Computed values

Ir2Pd2Si3Ge (Pm) by GGA-PBE → mean distance from the Ir site to its 10 nearest neighbours 2.676 Å
IrNi₃SiGe₃ (Pm) by r²SCAN → mean distance from the Ir site to its 10 nearest neighbours 2.597 Å
PtIrSi₂ (Pm) by r²SCAN → mean distance from the Ir site to its 10 nearest neighbours 2.645 Å
IrNi3Si4 (Pm) by r²SCAN → mean distance from the Ir site to its 10 nearest neighbours 2.549 Å